DFT results

2-atom Ti cluster on the bare ZrN(100) surface, lowest flat-lying form; r2SCAN+rVV10; shortest Ti-Ti distance in the cluster 2.61 Å; minimum distance to surface N atoms 1.94 Å; net atomic charge summed over the cluster, Bader method 0.46 e; cluster net spin magnetic moment from Hirshfeld analysis 1.8 μ_B; E_adh (vs. isolated cluster at its as-adsorbed geometry, positive if bound) 5.93 eV
a 5-atom Ti cluster on monolayer WSe2, lowest heaped or upright form; r2SCAN+rVV10; shortest Ti-Ti distance in the cluster 2.42 Å; minimum distance to surface Se atoms 2.42 Å; net atomic charge summed over the cluster, Bader method 2.48 e; cluster net spin magnetic moment from Hirshfeld analysis 2.1 μ_B; E_adh (vs. isolated cluster at its as-adsorbed geometry, positive if bound) 4.62 eV
a 2-atom Ti cluster on bare TaC(100), lowest flat-lying form; r2SCAN+rVV10; shortest Ti-Ti distance in the cluster 2.48 Å; minimum distance to surface C atoms 1.99 Å; net atomic charge summed over the cluster, Bader method 1.25 e; cluster net spin magnetic moment from Hirshfeld analysis 2.0 μ_B; E_adh (vs. isolated cluster at its as-adsorbed geometry, positive if bound) 6.55 eV
2-atom Ti cluster on bare NiSi(010), in the setting Pnma, whose b is the shortest axis, lowest form found, including any reaction with the surface; r2SCAN+rVV10 (remark: may include a change of the surface itself; it reacts with the surface, and a lower structure may well be missing; the thin slab distorts; the surface is metastable, as it has a lower form); shortest Ti-Ti distance in the cluster 3.20 Å; minimum distance to surface Si atoms 2.47 Å; net atomic charge summed over the cluster, Bader method 2.48 e; cluster net spin magnetic moment from Hirshfeld analysis 1.5 μ_B; E_adh (vs. isolated cluster at its as-adsorbed geometry, positive if bound) 10.12 eV
6-atom Ti cluster on clean W2N(001) in the tetragonal β-Mo2N structure type, lowest heaped or upright form; PBEsol (remark: the surface is metastable, as it has a lower form); shortest Ti-Ti distance in the cluster 2.37 Å; minimum distance to surface N atoms 1.92 Å; net atomic charge summed over the cluster, Bader method 3.64 e; cluster net spin magnetic moment from Hirshfeld analysis 0.0 μ_B; E_adh (vs. isolated cluster at its as-adsorbed geometry, positive if bound) 20.74 eV
Ti_5/h-BN monolayer, lowest flat-lying form; r2SCAN+rVV10; shortest Ti-Ti distance in the cluster 2.34 Å; minimum distance to surface N atoms 2.14 Å; net atomic charge summed over the cluster, Bader method 2.08 e; cluster net spin magnetic moment from Hirshfeld analysis 0.0 μ_B; E_adh (vs. isolated cluster at its as-adsorbed geometry, positive if bound) 4.36 eV
Ti_4 cluster on the clean Ta-terminated θ-TaN(0001) surface, lowest flat-lying form; PBEsol; shortest Ti-Ti distance in the cluster 2.59 Å; minimum distance to surface Ta atoms 2.63 Å; net atomic charge summed over the cluster, Bader method 1.40 e; cluster net spin magnetic moment from Hirshfeld analysis 0.4 μ_B; E_adh (vs. isolated cluster at its as-adsorbed geometry, positive if bound) 14.71 eV
supported Ti_5 cluster on a single layer of WS2, lowest heaped or upright form; r2SCAN+rVV10; shortest Ti-Ti distance in the cluster 2.53 Å; minimum distance to surface S atoms 2.28 Å; net atomic charge summed over the cluster, Bader method 3.22 e; cluster net spin magnetic moment from Hirshfeld analysis 1.7 μ_B; E_adh (vs. isolated cluster at its as-adsorbed geometry, positive if bound) 6.70 eV